crystal, symmetry, case, theory, remark, result
BaLaTe2, R3m, "neutral La-on-Ba antisite, 28-atom cell, from the pure elements", r2SCAN+SOC, doubtful: it includes the strain energy of another functional's geometry, formation enthalpy 0.65 eV
InAl2NAs2, #8, "(010) facet, slab thickness = 5.6 Å", HSE06 hybrid DFT, -, theoretical E_g 1.27 eV
WSi2C3, -, "(010) film, approximately 14 Å thick, indexed in the ordered unit cell, with Ge on the outermost C sites", DFT (PBEsol), -, electronic density of states near the Fermi level (within about 0.2 eV) 0.328 states/eV per atom
Na3TaS4, #121, "(100) facet, slab thickness = 15.4 Å", WC, doubtful: it includes the strain energy of another functional's geometry, surface energy 0.37 J m⁻²